First-principles data

Ga0.75Sc0.25N in the flat-layer P6_3/mmc-type hexagonal structure (planarity imposed), 12.5% of cation sites occupied by B, σ = 0, single SQS configuration, Ga30Sc12B6N48 by r2SCAN+rVV10 (remark: not checked against measurements) -> relative energy with respect to the wurtzite phase 252.3 meV per formula unit
B-doped rocksalt AlN with 6.25% of the cation sites substituted, σ = 0, single SQS configuration, Al45B3N48 by PBEsol (remark: the same calculation in r2SCAN+rVV10 missed its lab check) -> relative energy with respect to the wurtzite phase 275.6 meV per formula unit